First-principles data

## YCu₂In (space group P6₃/mmc)
DFT-r2SCAN results
formation energy: -0.36 eV per atom

## Cs2Cd2W3O12 (space group R3)
DFT-r2SCAN results
magnetic moment: 0.00 μB per atom

## MgH3SCl3 (space group Pm)
DFT-r2SCAN results
density: 2.13 g/cm³
energy above competing phases: 20 meV/atom

## Bi₂InO₄Br (space group P4/mmm)
DFT-HSE06 results
computed band gap: 2.49 eV

## MgNb2O4 (space group Pnnm)
DFT-r2SCAN results
density: 5.83 g/cm³
energy above competing phases: -10 meV/atom
cohesive energy: 6.46 eV/atom

## Rb₂AgSbCl₆ (space group Fm3̄m)
r²SCAN, averaged at 300 K results
mean hole mass: 0.454 mₑ

## Ta3O7F (space group Cmmm)
r²SCAN+rVV10 results
formation energy: -3.11 eV per atom

## SrAl7P (space group I4mm)
r²SCAN, from the optical spectrum results
plasma energy of the free electrons: 5.28 eV

## BaN2 (space group Pnma)
r²SCAN+D3 results
density: 5.01 g/cm³
energy above competing phases: 27 meV/atom
states at Fermi level: 0.59 per eV per atom

## TmTl₇ (space group Fm3̄m)
PBEsol, Reuss's bound at 300 K results
Reuss bulk modulus at 300 K by PBEsol: 42 GPa

## K₃TlF₄ (space group Fmm2)
DFT-r2SCAN results
magnetic moment: 0.00 μB per atom

## HgCdSi₂As₄ (space group I4̄)
a calculation of effective masses (r²SCAN on HSE06's structure, without spin-orbit coupling) results
hole mass in the lightest direction: 0.15 mₑ
hole mass in the heaviest direction: 0.43 mₑ
holes' distance to the next band at their edge: 0.27 eV
electrons' least distance to the next band, among the states near their edge: 0.80 eV
holes' least distance to the next band, among the states near their edge: 0.18 eV
distance from the electrons' edge to the other spin's: 0.00 eV